Formula & Case & Method & Remark & Result \\
\hline
a-Si$_3$N$_4$ with 4.3 NH$_2$/nm² and 4.3 NH/nm² & surface N atom (bonded to 2 H and Si, and to Al of the adsorbate; 0.9 Å below the adsorbate-free surface's top heavy atom) beside intact adsorbed AlMe3, coverage 0.86 per nm² & r2SCAN+rVV10 & one small patch, and a learned potential made the glass; the surface is metastable, as it has a lower form & N–H bond length 1.02 Å; N–Si bond length 1.81 Å; N–Al(ads) bond length 2.04 Å \\
Ru(0001)-(1×1)-H with H in all fcc hollows & N atom (in C8H25MoN4; bonded to H, 2 C and Mo) of reacted Mo(NMe2)4 (turned into C8H25MoN4 (with H from the slab, on Ru)), coverage 0.99 per nm² & r2SCAN+rVV10 & other products may be lower & N–H bond length 1.03 Å; N–C bond length 1.47 Å; N–Mo bond length 2.44 Å; z coordinate relative to the highest non-hydrogen atom of the slab without adsorbate 3.3 Å \\
pristine Rh(111) & N atom (bonded to H, C and N, and to Rh of the surface) of intact adsorbed benzotriazole, coverage 1.01 per nm² & r2SCAN+rVV10 & - & N–H bond length 1.02 Å; N–C bond length 1.42 Å; bond length d(N-N) 1.50 Å; N–Rh bond length to the surface 2.22 Å; z coordinate relative to the highest non-hydrogen atom of the slab without adsorbate 2.0 Å \\
Si(100)-(2×1), with one NH2 and one H on each dimer, and every NH2 on the same side of the row & surface N atom (bonded to 2 H and Si; level with the surface's top heavy atom; one of 4 alike) & r2SCAN+rVV10 & - & N–H bond length 1.01 Å; N–Si bond length 1.74 Å \\
hydroxylated α-cristobalite SiO$_2$(101) (single silanols, 4.9 OH/nm²) & N atom (in C4H14N3Zr; bonded to 2 H and Zr; accepting an H bond from O) of the adsorbed product of the step O-Zr(NMe2)3* + NH3 → O-Zr(NH2)(NMe2)2* + HNMe2 (earlier: Zr(NMe2)4 binds at O-H and loses NMe2 as HNMe2), coverage 0.61 per nm² & r2SCAN+rVV10 & the product may have lower forms & N–H bond length 1.01 Å; N–Zr bond length 2.13 Å; r(H···A) as hydrogen-bond acceptor from O–H 1.68 Å; z coordinate relative to the highest non-hydrogen atom of the slab without adsorbate 1.5 Å \\
(111)-oriented TiN with O on every N site of the next growth layer and H attached to one of every three such O atoms & N atom (in C2H7N, which has no bond to the surface; bonded to H and 2 C) of reacted Sn(NMe2)4 (split into C6H20N3Sn (with H2 from the slab, with no bond to the surface) and C2H7N (with H from the slab, with no bond to the surface)), coverage 1.08 per nm² & r2SCAN+rVV10 & an idealized termination; other products may be lower & N–H bond length 1.02 Å; shortest N-C bond distance 1.45 Å; max. N-C bond distance 1.46 Å; z coordinate relative to the highest non-hydrogen atom of the slab without adsorbate 2.7 Å \\
gaseous aminotrimethylsilane (SiMe3(NH2)) & N atom (bonded to 2 H and Si), isolated molecule & r2SCAN+rVV10 & - & N–H bond length 1.01 Å; N–Si bond length 1.73 Å \\
(2×2)-O_fcc/Ir(111) at θ_O = 0.25 & N atom (bonded to H and 2 C, and to Ir of the surface) of intact adsorbed pyrrole, coverage 0.98 per nm² & r2SCAN+rVV10 & a bond of the surface opens & N–H bond length 1.02 Å; shortest N-C bond distance 1.46 Å; max. N-C bond distance 1.56 Å; N–Ir bond length to the surface 2.10 Å; z coordinate relative to the highest non-hydrogen atom of the slab without adsorbate 0.8 Å \\
hydroxyl-terminated wurtzite ZnO(0001) with bridging OH at a surface density of 5.6 nm⁻² & N atom (in C6H6N; bonded to H and C, and to Zn of the surface) of the adsorbed product of the step OH* + aniline → NHPh* + H2O, coverage 0.92 per nm² & r2SCAN+rVV10 & the slab has an unscreened polarization field; the product may have lower forms & N–H bond length 1.01 Å; N–C bond length 1.36 Å; N–Zn bond length to the surface 1.95 Å; z coordinate relative to the highest non-hydrogen atom of the slab without adsorbate 0.8 Å \\
clean NiSi(010) (Pnma setting, b the shortest axis) & N atom (bonded to H, C and N, and to Ni of the surface) of intact adsorbed benzotriazole, coverage 0.89 per nm² & r2SCAN+rVV10 & the thin slab distorts; the surface is metastable, as it has a lower form & N–H bond length 1.02 Å; N–C bond length 1.43 Å; bond length d(N-N) 1.48 Å; N–Ni bond length to the surface 2.13 Å; z coordinate relative to the highest non-hydrogen atom of the slab without adsorbate 1.8 Å \\
GaN(10-10), with one NH2 on each top Ga and one H on each top N & surface N atom (bonded to 2 H and Ga, and to Mo of the adsorbate; 0.2 Å above the adsorbate-free surface's top heavy atom) beside the adsorbed product of the step N-H* + MoO2Cl2 → N-MoO2Cl* + HCl, coverage 1.01 per nm² & r2SCAN+rVV10 & the product may have lower forms & N–H bond length 1.02 Å; N–Ga bond length 1.95 Å; N–Mo(ads) bond length 2.30 Å \\
hydroxylated ($\bar{1}$11) surface of monoclinic ZrO$_2$ with 4.5 bridging OH groups per nm² & N atom (bonded to H and 2 Si, and to Zr of the surface; donating an H bond to O) of intact adsorbed SiMe3(NHSiMe3), coverage 0.75 per nm² & r2SCAN+rVV10 & a bond of the surface opens & N–H bond length 1.04 Å; shortest N-Si bond distance 1.79 Å; max. N-Si bond distance 1.80 Å; N–Zr bond length to the surface 2.55 Å; H···A contact length of the donated hydrogen bond (A = O) 1.91 Å; z coordinate relative to the highest non-hydrogen atom of the slab without adsorbate 1.3 Å \\
bare α-Al2O3(0001) & N atom (bonded to H and 2 C) of intact adsorbed pyrrole, coverage 0.73 per nm² & r2SCAN+rVV10 & - & N–H bond length 1.01 Å; shortest N-C bond distance 1.35 Å; max. N-C bond distance 1.37 Å; z coordinate relative to the highest non-hydrogen atom of the slab without adsorbate 2.5 Å \\
bare AlN(10-10) & surface N atom (bonded to H and 3 Al; level with the adsorbate-free surface's top heavy atom) beside reacted MeOH (split into CH3O (on Al) and H (on N)), coverage 1.08 per nm² & r2SCAN+rVV10 & other products may be lower & N–H bond length 1.02 Å; shortest N-Al bond distance 1.88 Å; max. N-Al bond distance 1.92 Å \\
Mo(110)-(2×1)-O (θ = 1/2, 3-fold hollow sites) & N atom (in C3H3N2; bonded to H and 2 C) of reacted imidazole (split into C3H3N2 (on Mo) and H (on Mo)), coverage 0.89 per nm² & r2SCAN+rVV10 & other products may be lower & N–H bond length 1.01 Å; shortest N-C bond distance 1.35 Å; max. N-C bond distance 1.38 Å; z coordinate relative to the highest non-hydrogen atom of the slab without adsorbate 2.0 Å \\
bare W(110) & N atom (bonded to H and 2 C, and to W of the surface) of intact adsorbed pyrrole, coverage 0.88 per nm² & r2SCAN+rVV10 & - & N–H bond length 1.02 Å; N–C bond length 1.47 Å; N–W bond length to the surface 2.21 Å; z coordinate relative to the highest non-hydrogen atom of the slab without adsorbate 2.2 Å \\